1. amorphous Si$_{2}$N$_{2}$O with NH$_{2}$, OH and NH surface densities of 1.7, 3.4 and 3.4 nm⁻², respectively, etch step (*NH)2(*O)SiF + HF(g) + HF(g) → (*NH)(*O)SiF2 + *NH2 + HF(g) (HF breaking the Si-N back bond, with a second HF as the proton's relay), at the Si that starts bonded to F at 1.59, O at 1.64, N at 1.69 and N at 1.71 Å, whose 1.71 Å bond breaks, 1.18 nm² cell: r2SCAN+rVV10 (remark: one patch of a glass that a learned potential made; one site of one small amorphous model; the saddle covers only a later part of the step; the saddle covers only part of the step; the surface is metastable, as it has a lower form) difference in outward supercell dipole between the transition state and the starting surface (TS minus surface) -0.47 e Å, TS Hirshfeld charge (reacting N atom) -0.19 e, TS Hirshfeld charge (reacting Si atom) 0.55 e
2. (111)-oriented silicon in which every top surface atom carries one H atom, etch step (*Si)3Si• + PF5(g) → (*Si)3SiF + PF4(g) (the dangling bond taking F from PF5), 1.15 nm² cell: r2SCAN+rVV10 difference in outward supercell dipole between the transition state and the starting surface (TS minus surface) -0.32 e Å, TS Hirshfeld charge (reacting Si atom) 0.09 e, TS Hirshfeld charge (reacting P atom) 0.55 e, TS Hirshfeld charge (reacting F atom) -0.12 e, change in outward dipole moment per cell after the reaction step and removal of any gaseous product, relative to the surface before the step -0.12 e Å
3. β-Si$_{3}$N$_{4}$(0001) with NH$_{2}$ and NH coverages of 6.0 and 6.0 nm⁻², etch step (*N)2(*NH)SnF + H2O(g) → (*N)2SnF(OH)···*NH2 (H2O adding across the Sn-N back bond (to *NH); Sn in place of the reacting Si atom), 1.50 nm² cell: r2SCAN+rVV10 outward supercell dipole with surface-bound products minus that of the starting surface -0.01 e Å
4. Si$_{0.5}$Ge$_{0.5}$(100)(2×1) with two Cl per dimer (one on each atom), etch step (*Ge)(*Si)GeCl2 + HCl(g) → (*Si)GeCl3 + *GeH (HCl breaking the Ge-Ge back bond; once the site has reacted with 1 Cl2), at the Ge that starts bonded to Cl at 2.18, Cl at 2.27, Si at 2.44 and Ge at 2.52 Å, whose 2.52 Å bond breaks, 1.22 nm² cell: r2SCAN+rVV10 (remark: includes the strain of a crowded layer; one random arrangement of the alloy) difference in outward supercell dipole between the transition state and the starting surface (TS minus surface) 0.20 e Å, TS Hirshfeld charge (reacting Cl atom) 0.07 e, TS Hirshfeld charge (reacting H atom) 0.07 e, outward supercell dipole with surface-bound products minus that of the starting surface -0.03 e Å
5. OH-functionalized amorphous SiO$_{2}$ at 4.1 OH/nm², etch step (*O)3SiF + CF2(g) → (*O)2SiF-CF2-*O (CF2 inserting into the Si-O back bond), at a site with one Si that starts bonded to F at 1.56, O at 1.61, O at 1.62 and O at 1.63 Å, whose 1.61 Å bond breaks, 1.45 nm² cell: r2SCAN+rVV10 (remark: one patch of a glass that a learned potential made; one site of one small amorphous model; the surface is metastable, as it has a lower form) outward supercell dipole with surface-bound products minus that of the starting surface -0.04 e Å
6. (110)-oriented germanium in which every top surface atom carries one H atom, etch step (*Ge)(*GeH)2GeH + HF(g) + HF(g) → (*Ge)(*GeH)2GeF + HF(g) + H2(g) (HF replacing H, with a second HF as the proton's relay), 1.36 nm² cell: r2SCAN+rVV10 difference in outward supercell dipole between the transition state and the starting surface (TS minus surface) -0.42 e Å, TS Hirshfeld charge (reacting Ge atom) 0.18 e, change in outward dipole moment per cell after the reaction step and removal of any gaseous product, relative to the surface before the step -0.16 e Å
7. hydroxylated monoclinic ZrO2(001), with 7.5 bridging OH per nm², etch step *Zr + *OH + HBr(g) → *Zr-Br + H2O(g) (HBr turning OH into H2O), 1.07 nm² cell: r2SCAN+rVV10 change in outward dipole moment per cell after the reaction step and removal of any gaseous product, relative to the surface before the step -0.31 e Å
8. clean Si(001)-2×1, calculated in a cell of four dimers, neutral C atom on Si's site, 1.18 nm² cell: r2SCAN+rVV10 change in the cell's outward dipole (with C in the top atomic layer, from the slab with C in the ninth atomic layer) 0.07 e Å, change in the cell's outward dipole (with C in the second atomic layer, from the slab with C in the ninth atomic layer) -0.02 e Å, change in the cell's outward dipole (with C in the third atomic layer (between the dimer rows), from the slab with C in the ninth atomic layer) 0.04 e Å, change in the cell's outward dipole (with C in the third atomic layer (under a dimer row), from the slab with C in the ninth atomic layer) -0.02 e Å, change in the cell's outward dipole (with C in the fourth atomic layer (between the dimer rows), from the slab with C in the ninth atomic layer) -0.02 e Å, change in the cell's outward dipole (with C in the fourth atomic layer (under a dimer row), from the slab with C in the ninth atomic layer) 0.02 e Å
9. clean InP(110), reaction Ga(CH3)3(g) → Ga(CH3)2* + CH3* (dissociative adsorption; Ga(CH3)2 goes to the P atom and CH3 to the In atom) at two bonded surface atoms (bare In and bare P), 1.47 nm² cell: r2SCAN+rVV10 transition-state shift in the cell's outward dipole with respect to the surface before the reaction step 0.25 e Å, change in the cell's outward dipole (with the products adsorbed, from the surface before the step) 0.28 e Å
10. (2×1) phase of H-capped Si(001), neutral Sn atom on Si's site, 2.36 nm² cell: r2SCAN+rVV10 change in the cell's outward dipole (with Sn in the sixth atomic layer, from the slab with Sn in the ninth atomic layer) 0.00 e Å
11. clean AlN(10-10), etch step CH3Cl(g) → CH3 (on 1 Al and 1 N) + Cl (on 1 Al) (CH3Cl breaking its C-Cl bond), 0.93 nm² cell: r2SCAN+rVV10 outward supercell dipole with surface-bound products minus that of the starting surface -0.17 e Å